Calculated properties

crystal  space group  system  functional  remark  E_f − E_f,min for N sites, W-rich limit bounded by zero native defect formation energy [eV]  E_f − E_f,min for N sites, Si-rich limit bounded by zero native defect formation energy [eV]  formation energy above that of the most favorable N site, for chemical potentials at the middle of their allowed range [eV]
WSi2  I4/mmm  off-center N on Si's site  RPBE  not checked against measurements  0.00  3.42  0.06